First-principles data

| formula | symmetry | functional | result | experimental value |
|---|---|---|---|---|
| Ba2BiSbO6 | R-3 | a calculation of effective masses (r²SCAN on HSE06's structure, without spin-orbit coupling) | mean hole mass 0.82 mₑ; density-of-states mass of the electrons 0.78 mₑ; electron mass in the lightest direction 0.37 mₑ; electron mass in the heaviest direction 0.39 mₑ; electrons' distance to the next band at their edge 2.47 eV; density-of-states mass of the holes 3.02 mₑ | - |
| MgSb₂Se₄ | No. 227 | r²SCAN+rVV10, averaged at 300 K | mean hole mass 0.65 mₑ | - |
| KPb2Ta3O10 | P4/mmm | r²SCAN, averaged at 300 K | mean hole mass 0.77 mₑ | - |
| Zn₂P₂S₆ | No. 12 | r²SCAN+D4, averaged at 300 K | mean hole mass 0.76 mₑ | - |
| Cd2P2Se6 | P-31m | r²SCAN, averaged at 300 K | mean hole mass 0.66 mₑ | - |
| LuI₂Br | No. 2 | r²SCAN+rVV10, averaged at 300 K | mean hole mass 1.86 mₑ | - |
| Cu₂NiSiO₅ | No. 12 | r²SCAN+U, averaged at 300 K | mean hole mass 2.38 mₑ | - |
| TlCl | No. 63 | r²SCAN+rVV10, averaged at 300 K | mean hole mass 0.55 mₑ | TlCl (Pm-3m): hole mass = 0.98 m_e (along perpendicular to [100], polaron mass, X point, perpendicular to 100, cyclotron resonance) |
| CsSnIBr₂ | No. 127 | r²SCAN+rVV10, averaged at 300 K | mean hole mass 0.10 mₑ | - |
| Na2O2 | P-62m | r²SCAN, averaged at 300 K | mean hole mass 3.54 mₑ | - |
| In₂O₂(CN₂) | No. 164 | r²SCAN, averaged at 300 K | mean hole mass 2.07 mₑ | - |
| SrGeTeO6 | P312 | r²SCAN, averaged at 300 K | mean hole mass 8.011 mₑ | - |
| zinc-blende AgI | - | r²SCAN+rVV10, averaged at 300 K | mean hole mass 0.81 mₑ | - |
| RbAgTe | No. 51 | a calculation of effective masses (r²SCAN on HSE06+D3's structure, without spin-orbit coupling) | mean hole mass 0.74 mₑ; density-of-states mass of the electrons 0.66 mₑ; electron mass in the lightest direction 0.22 mₑ; electron mass in the heaviest direction 0.97 mₑ; electrons' distance to the next band at their edge 0.57 eV; density-of-states mass of the holes 0.81 mₑ | - |
| Tl₃NbS₄ | No. 217 | r²SCAN+rVV10, averaged at 300 K | mean hole mass 0.95 mₑ | - |
| AlGeTe₃ | No. 148 | r²SCAN+D4, averaged at 300 K | mean hole mass 0.46 mₑ | - |